Calculated properties

| formula | space group | case | theory | remark | result |
|---|---|---|---|---|---|
| ordered MoS0.75Se1.25 | P3m1 | (0001) plane strained biaxially by -0.8% | GFN1-xTB (tight binding) | doubtful: it relaxed to a cell whose proportions differ from the given one's by over 8% | energy relative to the unstrained cell 1.299 meV/atom; mean in-plane stress, positive in tension -1.360 GPa |
| GeSi2O6 | C222 | uniaxially strained by +3% along [010] | GGA-PBE | - | energy relative to the unstrained cell 3.404 meV/atom; uniaxial stress, positive in tension 2.530 GPa |
| Hf2TiSe6 | - | sheet, -1% uniaxial strain along a shortest lattice vector | r²SCAN | - | energy relative to the unstrained cell 1.022 meV/atom; uniaxial stress, positive in tension -0.755 N/m |
| Co3Ni2Si10 | C2/m | uniaxially strained by -2% along [001] | PET-OMat-S (machine-learned potential) | - | energy relative to the unstrained cell 2.912 meV/atom; uniaxial stress, positive in tension -3.686 GPa |
| ordered PbSe0.6Te0.4 | C2/m | (001) plane strained biaxially by -1% | GGA-PBEsol | - | energy relative to the unstrained cell 1.846 meV/atom; mean in-plane stress, positive in tension -0.967 GPa |
| Ta2N | P-3m1 | uniaxially strained by -1.2% along [0001] | SevenNet-l3i5 (machine-learned potential) | - | energy relative to the unstrained cell 1.558 meV/atom; uniaxial stress, positive in tension -3.068 GPa |
| SnSSe | P63mc | (0001) plane strained biaxially by +0.8% | PBE+D3(BJ) | - | energy relative to the unstrained cell 1.190 meV/atom; mean in-plane stress, positive in tension 1.012 GPa |
| BaPbTi2O6 | Pmm2 | +3% biaxial strain in the (100) plane | GGA-PBE | - | energy relative to the unstrained cell 7.956 meV/atom; mean in-plane stress, positive in tension 2.834 GPa |
| C15 ZrV2 | - | (001) plane strained biaxially by -3.6% | PET-OMAD-S (machine-learned potential) | - | energy relative to the unstrained cell 7.514 meV/atom; mean in-plane stress, positive in tension -3.775 GPa |
| Fe2Co2PtNi3 | Pmm2 | -0.8% uniaxial strain along [100] | EAM (force field) | - | energy relative to the unstrained cell 0.171 meV/atom; uniaxial stress, positive in tension -0.565 GPa |
| InAl5 | C2/m | +4.5% uniaxial strain along [001] | SevenNet-l3i5 (machine-learned potential) | - | energy relative to the unstrained cell 2.878 meV/atom; uniaxial stress, positive in tension 0.859 GPa |
| ordered Ge0.5Si2.5N4 | I-4 | uniaxially strained by -3% along [110] | GGA-PBEsol | - | energy relative to the unstrained cell 9.958 meV/atom; uniaxial stress, positive in tension -10.44 GPa |
| ZrNi4Zn | F-43m | (110) plane strained biaxially by +0.8% | PET-OMat-S (machine-learned potential) | - | energy relative to the unstrained cell 1.495 meV/atom; mean in-plane stress, positive in tension 2.285 GPa |
| Hf2TiNbN4 | Pmmm | +2% biaxial strain in the (100) plane | PET-OMat-S (machine-learned potential) | - | energy relative to the unstrained cell 12.70 meV/atom; mean in-plane stress, positive in tension 9.030 GPa |
| ordered Ta1.5Nb0.5VN3 | P321 | (0001) plane strained biaxially by -1.6% | GGA-PBEsol | - | energy relative to the unstrained cell 12.15 meV/atom; mean in-plane stress, positive in tension -11.43 GPa |
| Ti4CN3 | Pm-3m | uniaxially strained by -0.5% along [110] | PET-OMat-S (machine-learned potential) | - | energy relative to the unstrained cell 0.318 meV/atom; uniaxial stress, positive in tension -2.094 GPa |
| ScBSe3 | I-4m2 | (001) plane strained biaxially by +1.5% | PET-MAD-S 1.6 (machine-learned potential) | - | energy relative to the unstrained cell 5.873 meV/atom; mean in-plane stress, positive in tension 2.950 GPa |
| ordered Si0.375Ge0.625 | P-43m | (001) plane strained biaxially by -0.5% | DFT-LDA | - | energy relative to the unstrained cell 0.512 meV/atom; mean in-plane stress, positive in tension -0.798 GPa |
| ordered AlAs0.5P0.5 | P-4m2 | uniaxial strain ∥ [001]: +3%, transverse dimensions constant | GFN1-xTB (tight binding) | - | energy relative to the unstrained cell 5.713 meV/atom; uniaxial stress, positive in tension 2.832 GPa |
| perovskite BaZrS3 | Pnma | -1.5% biaxial strain in the (010) plane | GGA-PBE | - | energy relative to the unstrained cell 4.880 meV/atom; mean in-plane stress, positive in tension -1.964 GPa |
| Ni6BSi2 | P-62m | +0.75% shear, axes [1-100] and [11-20] | SevenNet-l3i5 (machine-learned potential) | - | energy relative to the unstrained cell 0.117 meV/atom; shear stress 0.480 GPa |
| Fe2PtNi | Pmmm | (010) plane strained biaxially by +4.5% | EAM (force field) | - | energy relative to the unstrained cell -3.116 meV/atom; mean in-plane stress, positive in tension -2.565 GPa |
| CuAu-ordered GaSb0.5As0.5 | - | (100) plane strained biaxially by +0.75% | GGA-PBE | doubtful: it includes the strain energy of another functional's geometry | energy relative to the unstrained cell -3.190 meV/atom |
| 2H-SiC | - | (0001) plane strained biaxially by +1.5% | LAK | - | energy relative to the unstrained cell 8.726 meV/atom; mean in-plane stress, positive in tension 8.822 GPa |